Task: estimate the PET-OMAD-S (machine-learned potential) result for a substitutional Hg impurity at the Au site (Hg_Au) in tetragonal Sr2Pt3AuSi4 in P-4m2, #115 (1 out of 4).
Answer: ΔE_sub 0.8 eV

Task: estimate the r2SCAN result for a substitutional Te impurity at the S site (Te_S) (site 2 of 2) in a sheet of HfS2Br2 (1 out of 12).
Answer: ΔE_sub 1.0 eV